Simulation summary

When interstitial As in CaF2 in Fm-3m is calculated with r²SCAN (remark: a lower state may be missing; the spin is unsure; the guest may have taken a host atom's site), the unpaired-electron count n<sub>unp</sub> at a net charge of -3 is 0.0.
We ran r²SCAN on a Ca<sub>Al</sub> center in ordered Ga<sub>0.125</sub>Al<sub>0.875</sub>N in No. 8 (ordered alloy, Wyckoff position 2a, coordinated by 4 N at an average distance of 1.90 Å) and found that its unpaired-electron count n<sub>unp</sub> at a net charge of 0 is 1 and its unpaired-electron count n<sub>unp</sub> at a net charge of -1 is 0.0.
When Mn on Hf's site in 1T-HfS2 in P-3m1 is calculated with r²SCAN+rVV10, the unpaired-electron count n<sub>unp</sub> at a net charge of 0 is 3, the unpaired-electron count n<sub>unp</sub> at a net charge of -1 is 4, the local magnetic moment on the Mn atom in charge state 0, within its PAW sphere is 3.21 Bohr magnetons and the local magnetic moment on the Mn atom in charge state -1, within its PAW sphere is 3.80 Bohr magnetons.
We ran r²SCAN on a Pt<sub>i</sub> center in MgAl<sub>2</sub>O<sub>4</sub> spinel in No. 227 (remark: the spin is unsure; a lower state may be missing; the guest may have taken a host atom's site) and found that its unpaired-electron count n<sub>unp</sub> at a net charge of +4 is 0.0 and its unpaired-electron count n<sub>unp</sub> at a net charge of -2 is 0.0.
When Bi on In's site in InAlP2 in P-4m2 is calculated with r²SCAN, the unpaired-electron count n<sub>unp</sub> at a net charge of +2 is 0.0, the unpaired-electron count n<sub>unp</sub> at a net charge of +1 is 1, the unpaired-electron count n<sub>unp</sub> at a net charge of 0 is 0.0 and the local magnetic moment on the Bi atom in charge state +1, within its PAW sphere is -0.01 Bohr magnetons.
When Mo on Cd's site in Mg3CdTe4 in P-43m (an ordered alloy) is calculated with r²SCAN+rVV10 (remark: the spin is unsure), the unpaired-electron count n<sub>unp</sub> at a net charge of +2 is 2, the unpaired-electron count n<sub>unp</sub> at a net charge of +1 is 3, the unpaired-electron count n<sub>unp</sub> at a net charge of -1 is 5, the local magnetic moment on the Mo atom in charge state +2, within its PAW sphere is 1.74 Bohr magnetons, the local magnetic moment on the Mo atom in charge state +1, within its PAW sphere is 2.53 Bohr magnetons and the local magnetic moment on the Mo atom in charge state -1, within its PAW sphere is 3.72 Bohr magnetons.
We ran r²SCAN on a W<sub>Al</sub> center in luzonite Ga<sub>0.75</sub>Al<sub>0.25</sub>As in No. 215 (chemically ordered alloy) (remark: the spin is unsure) and found that its unpaired-electron count n<sub>unp</sub> at a net charge of +1 is 2, its unpaired-electron count n<sub>unp</sub> at a net charge of -1 is 0.0 and its local magnetic moment on the W atom in charge state +1, within its PAW sphere is 1.58 Bohr magnetons.
When Ir on Al's site in Al4Sb3As in P-43m (an ordered alloy) is calculated with r²SCAN+rVV10 (remark: the spin is unsure; a lower state may be missing), the unpaired-electron count n<sub>unp</sub> at a net charge of +1 is 1 and the local magnetic moment on the Ir atom in charge state +1, within its PAW sphere is 0.35 Bohr magnetons.